crystal & system & theory & remark & quadrupolar coupling constant C$_Q$ for nitrogen-14 [MHz] \\
\hline
wurtzite aluminum nitride & complex of a B-for-Al substitution and a native N interstitial (B$_{\mathrm{Al}}$–N$_{\mathrm{i}}$), charge +1, spin 1, about Cs symmetry, nucleus: N with 1 N at 1.27 Å, 1 B at 1.62 Å and 1 Al at 2.02 Å, part of the defect and with the most spin & r2SCAN on HSE06 geometries & the ground state is unsure; the sign means little, as η is near 1 & 1.00 \\